Calculated properties

crystal & case & theory & remark & infrared intensity (per cell, summed over both in-plane directions) [km/mol] \\
\hline
H-covered Si(001)-2×1 & band of the bend of SiH bonded to three Si (2 modes per cell) at the reacting site before the step BH3(g) + H* → BH2* + H2(g) (at a surface Ge atom next to Si), 2.4 nm² cell & DFT (PBEsol) & not checked against measurements; rough, from few k-points & 570 \\